compound	symmetry	system	method	remark	result
H transfer to the surface (SiH3N(CH3)2* → SiH2N(CH3)2* + H*) on the Si-terminated TaSi2(10-12) slab with a preadsorbed F layer of 15.7 atoms nm⁻²	-	in-plane cell area 1.53 nm²	r2SCAN+rVV10//rev-vdW-DF2	the same calculation in rev-vdW-DF2 missed its lab check on clean surfaces' barriers; the layer has a lower arrangement that the search missed; the barrier may be too high, as the path starts above the reactants' lowest state; the surface itself rearranges; counts from the reactant's rearranged layer; the top may be too high, as its layer is in a higher form than the reactant's; the search may have missed a lower arrangement of the layer; may include a further rebuilding of the surface; any barrier to entering the layer is left out	E_TS relative to the gas-phase reactant 0.06 eV
aqueous reaction Si(OH)2(NHSiH3)(OP(O)(OH)2) + H2O2 → SiH3(NH2) + Si(OH)2(OOH)(OP(O)(OH)2)	-	non-ionized species at 1 mol·L⁻¹ in pure water, solvent not modeled explicitly	ωB97M-V/C-PCM//B3LYP-D4	checked against only a few measurements	ΔG of reaction (25 °C) -16.3 kJ/mol
pristine Ti(0001) surface	-	reaction H2 → H* + H* (dissociative adsorption), A = 1.19 nm² per surface cell	r2SCAN+rVV10	r2SCAN+rVV10's magnetism here may be an artefact	change in the product's energy relative to the separated reactants on including ZPE 0.11 eV
parallel-aligned 2L GaS under interlayer sliding from AbbA-BccB to AbbA-CaaC stacking	-	under a normal load of 1 GPa, stacking sequence read from the bottom, uppercase = anion	optB86b-vdW	the same calculation in r2SCAN+rVV10 missed its lab check	domain wall width w_shear (FK model) 3.42 nm
free-standing HfO2 slab (parent phase: polar orthorhombic Pca21, orientation: (111), cation layers: 10)	-	c as the polar axis, unpassivated	r2SCAN+rVV10	not checked against measurements	effective co-ordination number of cation layer 1, counting inwards from the face with positive bound polarisation charge 5.6; effective co-ordination number of cation layer 2, counting inwards from the face with positive bound polarisation charge 6.7; effective co-ordination number of cation layer 3, counting inwards from the face with positive bound polarisation charge 6.6; effective co-ordination number of cation layer 4, counting inwards from the face with positive bound polarisation charge 6.6; effective co-ordination number of cation layer 5, counting inwards from the face with positive bound polarisation charge 6.6; effective co-ordination number of cation layer 6, counting inwards from the face with positive bound polarisation charge 6.6
Ru	P63/mmc	adsorbed atomic Si on the (0001) surface, unreconstructed, with the B step (close-packed, with a triangular microfacet), on the vicinal (01-19) surface with terraces 10.5 Å wide on average, between A and B steps in turn, one Si per 8.1 Å of step, with Si in the terrace's middle, in an hcp hollow, bonded to 3 Ru of the terrace	DFT (PBEsol)	converged only to about 0.04 eV	ΔΦ relative to the clean surface -0.03 eV
cubic diamond (C)	-	Na(C) center, charge 0, spin 3/2, about Td symmetry, nucleus: C with 4 C at 1.52 to 1.55 Å, 2.28 Å from the atom with the most spin, mean of 12 alike	DD-PBE0 on HSE06 geometries	-	isotropic HFCC for ¹³C 11.8 MHz; b(¹³C) (where A∥ = a + 2b) 1.60 MHz; Voronoi spin population of the atom 0.037 electrons
H-terminated 4H-SiC(000-1) (one H per top C) with 3.1 H per nm² replaced by Cl	-	surface area of 0.98 nm² per cell	r2SCAN+rVV10	on the hexagonally stacked one of this polytype's two terraces; this method missed its lab check on level shifts	E_VBM − E_vac for the upper half of the slab -5.37 eV; vacuum-referenced CBM projected on the upper half of the slab -2.60 eV
Mo(110)/a-Al2O3/Mo(110) (+6.2 O/nm²)	-	O atom (bonded to 2 Al at 1.81 to 1.84 Å and 1 Mo at 2.16 Å; 2.7 Å from the defect's centre; 1.9 Å into the amorphous Al2O3 from the electrode's outer plane) at interstitial O (1.1 Å outside the electrode's outer plane) in a stack	LAK ΔSCF on r2SCAN geometries	atoms' shifts narrowly missed their lab check; one small model of the interface; the stack has a lower, rebuilt form; the shift's zero is unsure by a few tenths of an eV	O 1s core-level shift relative to the mean binding energy 3 to 5.5 Å from the metal in defect-free amorphous Al2O3 -1.58 eV
Sc(CH3NCH2)* on ScSi(010) (Sc/Si termination, cell with c < a < b)	-	-	rev-vdW-DF2	this method missed its lab check	formation energy referenced to solid Sc and gas-phase CH4, NH3 and H2 1.16 eV
reaction of HF with YF2(H2O)–OY(OH)2(H2O) (model compound for Y2O3) that cleaves the Y–O linkage in aqueous solution	-	3 additional explicit H₂O, etchant at 1 mol L⁻¹, path starting with binding of the new group at the metal center	PBE0-D3(BJ)/SMD//B3LYP-D4	this method missed its lab check; the change with temperature is unreliable; the metal has fewer neighbors than in many solids, so may react far more easily than its film; the metal may hold too few waters; ωB97M-V's barriers on metals are below measured ones; forms with a further bridge, which can be much lower, were left out	log10 of the reaction rate per bond in 1/s from the Eyring equation at 80 °C with 1 M etchant 9.2
amorphous InGaZnO_x (In/Ga/Zn molar ratio 1/4/1)	-	Ga atom (neighbours O at 1.83, 1.85, 1.89 and 1.94 Å; nearest metal Ga at 3.13 Å; 4.45 Å from the defect) at an O vacancy (charge +1; the missing O was bonded to 2 Ga and 1 Zn; nearest metals Ga at 1.7 Å, Ga at 2.5 Å, Zn at 2.6 Å, Ga at 2.9 Å and Ga at 3.5 Å)	LAK on r2SCAN geometries	a learned potential made the glass; it may ionize in a larger cell; this form is never the stable one in HSE06	s contribution to the local spin moment in the PAW sphere 0.009 electrons; atomic p spin population (PAW sphere) 0.006 electrons; d-projected spin population within the atomic PAW sphere 0.001 electrons
monoclinic ZrO2(-111), bare	-	reaction ZnEt2 → ZnEt* + Et* (dissociative adsorption), in-plane supercell area of 1.33 nm²	r2SCAN+rVV10	the saddle may be that of another motion	zero-point vibrational energy (ZPVE) correction to the barrier from the adsorbed state -0.02 eV; vibrational zero-point contribution to the saddle-point energy relative to the reactants at infinite separation -0.02 eV
CH2OH coadsorbed with EtCp on Rh(211) (EtCp preadsorbed at 1.7 nm⁻²)	-	in-plane cell area 1.78 nm²	RPBE//rev-vdW-DF2	the same calculation in rev-vdW-DF2 missed its lab check on clean surfaces; the clean surface's cell may differ in width	E_ads − E_ads(clean surface), positive if weaker 0.13 eV
aqueous-phase Si–C scission by HF2⁻ in the SiF3-CH2CH2SiH3 cluster model of SiC or SiCO	-	1 M etchant, 3 more waters treated explicitly, associative channel	ωB97M-V/C-PCM//B3LYP-D4	this method missed its lab check; the change with temperature is unreliable; B3LYP-D4 and ωB97M-V disagree, so the saddle may be misplaced	log10 of the reaction rate per bond in 1/s from the Eyring equation at 80 °C with 1 M etchant -5.4
amorphous As2Se3	-	reaction Se-Se + HF → Se-F + H-Se of one molecule with one Se-Se bond, at one 2.35 Å bond picked for a low transition state, for a low product and as typical, with the attacked Se bonded to 1 Se and 1 As, and the leaving Se to 1 Se and 1 As at an angle of 101° to the bond	rev-vdW-DF2 on r2SCAN+rVV10 geometries	the same calculation in r2SCAN+rVV10 missed its lab check on reaction energies; a learned potential made the glass; other bonds change too; the attacked bond doesn't fully break	reaction energy ΔE referenced to the isolated molecule and the bare glass, negative if favorable 0.86 eV